{"formula": "bare Ta(110)", "case": "surface Ta atom (bonded to H and 10 Ta, and to Si of the adsorbate; level with the adsorbate-free surface's top heavy atom; one of 3 alike) beside reacted SiH4 (split into SiH (on Ta) and 3 × H (on Ta)), coverage 0.81 per nm²", "xc": "PBEsol ΔSCF on r2SCAN+rVV10 geometries", "remark": "its lab check passed, but had no case like this; other products may be lower", "binding energy of the Ta 4f7/2 photoemission line (zero at the Fermi level, calibrated using one measured line) [eV]": 21.79, "XPS chemical shift of Ta 4f7/2 from the substrate component [eV]": 0.22}
{"formula": "clean, distorted cubic TaN(100) surface", "case": "surface Ta atom (bonded to 5 N, and to N of the adsorbate; 0.5 Å below the adsorbate-free surface's top heavy atom) beside intact adsorbed N2, adsorption density 0.65 nm⁻²", "xc": "r2SCAN ΔSCF on r2SCAN+rVV10 geometries", "remark": "its lab check passed, but had no case like this; the thin slab distorts; the surface is metastable, as it has a lower form; the slab is probably too thin, so it may be 0.4 eV off; its calibration, in a metal, may not carry over", "binding energy of the Ta 4f7/2 photoemission line (zero at the Fermi level, calibrated using one measured line) [eV]": 23.81}